Calculated properties

Ba$_2$CuO$_3$ (P4$_2$/mmc) by an independent-particle absorption spectrum (r²SCAN+U) -> theoretical maximum solar cell efficiency for a film 100 nm thick 13.6 %
Ba$_2$CuWO$_6$ (I4/mmm) by an independent-particle absorption spectrum (r²SCAN+U) -> theoretical maximum solar cell efficiency for a film 100 nm thick 12.8 %
Sr2CuTaO6 (C2/m) by an independent-particle absorption spectrum (r²SCAN+U) -> theoretical maximum solar cell efficiency for a film 100 nm thick 27.8 %